| Compound | Symmetry | System | Method | Remark | Result |
|---|---|---|---|---|---|
| NiPtSi$_{2}$ | Pmn2$_{1}$, #31 | - | PET-OMat-S (machine-learned potential) | - | VRH shear modulus G 63.98 GPa; modulus of elasticity (Hill average) 170.5 GPa; mixing energy relative to NiSi and PtSi in the Pnma structure 17.93 meV per atom; Poisson's ratio (Hill) 0.332; longitudinal wave speed c$_{L}$ in a polycrystal 5.231 km/s; S-wave velocity of the polycrystalline material 2.622 km/s |
| Pd$_{2}$AgZn | Fm$\bar{3}$m, #225 | $\mathrm{Vac_{Zn}}^{0}$, supercell of 32 atoms | vdW-DF2 | - | density of states within about 0.4 eV of the Fermi energy 0.252 states/eV per atom |
| Zr2Ni12Si7 | P-3 | Cu substituting for Si (6-fold site), 1 in 14 | r²SCAN | - | substitution energy E$_{sub}$ 1.6 eV |
| HgSb$_{2}$ | I4$_{1}$/amd, #141 | (110) face, film 6.2 angstroms in thickness | LDA | - | workfunction 4.6 eV |
| BaAuGe | P6$_{3}$/mmc, #194 | - | LDA | - | density of states within about 0.4 eV of the Fermi energy 0.723 states/eV per atom |
| Cd4HgZn2S7 | Cm | Sb substituting for S (site 3 of 7), 1 in 21 | HISS | doubtful | calculated max. energy gap near E$_{F}$ 1.158 eV |
| PbAl$_{2}$ZrO$_{6}$ | P$\bar{3}$m1, #164 | (10$\bar{1}$0) face, film 9.0 angstroms in thickness | HSE | - | calculated VBM–CBM gap 3.5 eV |
| Y4Se3S | Pm-3m | La substituting for Y (next to 6 Se), 1 in 16 | MS1 | doubtful: the average over energy may be far from the value at the Fermi level itself, and can even change the other way | density of states within about 0.4 eV of the Fermi energy 0.491 states/eV per atom |
| SnTiNb$_{2}$S$_{8}$ | C2, #5 | $\mathrm{Bi_{Sn}}$, site fraction 1/4 | vdW-DF3-opt2 | - | density of states within about 0.4 eV of the Fermi energy 0.440 states/eV per atom |
| MnCo3 | I4/mmm | (100) surface, 3.5 Å film | GGA-PBEsol | - | density of states within about 0.2 eV of the Fermi energy 1.215 states/eV per atom; spin polarisation of the electronic states near the Fermi level -63.51 %; maximum local spin moment 3.773 Bohr magnetons |
| SrBe$_{2}$PAs | I4mm, #107 | (100) face, film 5.6 angstroms in thickness | TASK | doubtful: the cells may differ in a second way, such as a distortion that only some of them made, so their differences needn't come from the stated change | electron affinity χ 3.1 eV |
| La$_{2}$CuZn$_{4}$Al$_{3}$ | P$\bar{4}$m2, #115 | - | r²SCAN | - | density of states within about 0.4 eV of the Fermi energy 0.455 states/eV per atom |
| Ga$_{2}$I$_{3}$ | P2$_{1}$/c, #14 | (100) face, film 12.8 angstroms in thickness | MACE-MPA-0 (machine-learned potential) | - | surface energy γ 0.1 J m-2 |
| Sc$_{7}$Co$_{2}$Se$_{2}$ | Imm2, #44 | (010) face, film 6.9 angstroms in thickness | HSE | - | calculated VBM–CBM gap 0.0 eV |
| BaCaPb2Sn4O12 | P4/mmm | - | r²SCAN | - | CBM effective mass 0.26 m0 |
| Hf$_{3}$S$_{3}$Se$_{2}$Te | Cm, #8 | - | r2SCAN-L | - | calculated VBM–CBM gap 0.3 eV |
| Au$_{2}$Zn$_{2}$In | I4/mmm, #139 | $\mathrm{Sn_{In}}$, site fraction 1/5 | PET-OMAD-S (machine-learned potential) | - | substitution energy E$_{sub}$ 0.0 eV |
| Sr$_{2}$Au$_{5}$Al$_{5}$ | Pmmm, #47 | $\mathrm{Pd_{Au}}$ (next to 6 Al), site fraction 1/10 | HSE | - | substitution energy E$_{sub}$ -0.7 eV |
| AgCdAlTe$_{3}$ | Cm, #8 | - | PET-OMat-S (machine-learned potential) | - | ΔE$_{f}$ -0.4 eV atom⁻¹ |
| Ge6SiC | R3m | (11-20) surface, 7.6 Å film | HSE | - | electron affinity χ 4.5 eV |
| A15 V$_{3}$Au | - | $\mathrm{Co_{Au}}$, site fraction 1/8 | r2SCAN+rVV10 | - | density of states within about 0.4 eV of the Fermi energy 1.299 states/eV per atom |
| Ti$_{5}$Nb$_{2}$Au | I4/mmm, #139 | $\mathrm{Vac_{Ti}}^{0}$ (next to 2 Au, 4 Nb and 2 Ti), supercell of 32 atoms | r2SCAN+SOC | - | density of states within about 0.4 eV of the Fermi energy 1.285 states/eV per atom |
| Tl$_{2}$ReCl$_{6}$ | Fm$\bar{3}$m, #225 | $\mathrm{Zn_{Tl}}$, site fraction 1/8 | r²SCAN | not the ground state; doubtful: the cell's symmetry or starting geometry may have kept it from a lower structure | substitution energy E$_{sub}$ 2.7 eV |
| In$_{2}$Ga$_{5}$P$_{6}$As | P1, #1 | $\mathrm{Vac_{Ga}}^{0}$ (site 1 of 5), supercell of 42 atoms | GGA-PBEsol | doubtful | net spin magnetization integrated over the cell 0.275 Bohr magnetons; maximum local spin moment 0.061 Bohr magnetons |